Computed values

Calculations on [Pd(C₃H₂O₄)(OH)(H₂O)]- (solvent: water) (square planar, singlet, ligand bound by 2 carboxyl O; ligand, in any protonation state: malonate) with ωB97M-V/SMD//B3LYP-D4 with no outer waters yield a Pd IAO atomic charge of 0.97 e, a q_IAO(mal) of -1.49 e, a net charge on the water ligand from IAO population analysis of 0.16 e, an IAO fragment charge of the hydroxido ligand of -0.64 e and a q_IAO(most positive H) of 0.443 e.